tetragonal CuIn2 [P4/mmm] by DFT-HSE06 → electronic density of states near the Fermi level (within about 0.2 eV) 0.312 states/eV per atom, mean Fermi speed 13.03 10⁵ m/s
half-Heusler TaRhSn, under biaxial strain of +4.5% in the (001) plane by DFT-r2SCAN → theoretical density 10.89 g/cc, mean nearest-neighbour distance 2.716 angstrom, shortest center-to-vertex distance in the Rh coordination polyhedron 2.716 angstrom, distance from rhodium to the furthest atom in its first coordination sphere 2.716 angstrom, strain along the (001) plane normal -3.873 %
tetragonal W3Ta [P4/mmm] by TM → formation enthalpy -0.08 eV per atom
trigonal KRb3Tl4S4 [P3m1] by DFT-r2SCAN → theoretical density 5.070 g/cc, mean nearest-neighbour distance 2.963 angstrom, lattice parameter a 8.636 angstrom, cell parameter along the c axis 6.294 angstrom, Rb–neighbour distance averaged over the 3 closest atoms 3.198 angstrom, K–neighbour distance averaged over the 3 closest atoms 3.075 angstrom
beta′-TiCu4 by DFT (LDA) → electronic density of states near the Fermi level (within about 0.2 eV) 0.522 states/eV per atom
cubic Rb2SCl6 [Fm-3m], [111] axis strained uniaxially by +0.5% by DFT-r2SCAN → lowest zone-centre optic mode frequency (negative when imaginary) 52.71 1/cm, mean electronic dielectric constant ε∞ 3.442, direction-averaged n(0) 1.855, refractive index difference ne − no -0.005
monoclinic KRbLaYTe4 [P2/m] by DFT-HSE06 → average volume per atom 38.6 Å^3/atom
orthorhombic ScGa2AlN4 [Cmmm] by DFT-r2SCAN (remark: doubtful) → harmonic average of the effective mass of holes over crystal directions 0.655 m_e
monoclinic AuGeTaO5 [C2/c], in the AgGeTaO5 lattice by v2-sregTM → calculated band gap Eg 1.07 eV
In3GaTe2SeS [Cm] by r2SCAN+rVV10 → calculated band gap Eg 0.86 eV
orthorhombic Ni5Al3 [Cmmm], under biaxial strain of -1% in the (100) plane by OFR2 → electronic density of states near the Fermi level (within about 0.2 eV) 0.449 states/eV per atom, E_strain 1.562 meV per atom, mean biaxial stress (tension positive) -2.057 GPa
Ca2CuN2 [I4/mmm] by DFT-r2SCAN → bulk resistivity at room temperature 26.6 micro-ohm cm
monoclinic La3AgO6 [P2/m] by DFT-PBEsol → shear sound speed (polycrystalline) 2.586 km s⁻¹, ΘD (elastic) 349.5 K
L12 FePd3 [Pm-3m], under biaxial strain of +3% in the (110) plane by DFT-HSE06 (remark: without LO-TO splitting) → top zone-centre optical mode 230 1/cm
scheelite-type BiAsO4, under biaxial strain of -1% in the (110) plane by DFT-PBEsol (remark: without LO-TO splitting) → top zone-centre optical mode 783 1/cm
monoclinic IO2F [Cc], under biaxial strain of +1% in the (010) plane by HSE06+D3(BJ) (remark: doubtful: it relaxed to a cell whose proportions differ from the given one's by over 8%) → calculated band gap Eg 4.45 eV